Simulation summary

With DFT (PBEsol), we obtain for HfZr2GeO8 [P2/m] a volume of 11.8 Å³/atom. With MACE-MPA-0+D3(BJ) (machine-learned potential), we obtain for Al₂SeSH₂ [P1, No. 1] a volume of 20.2 Å³/atom.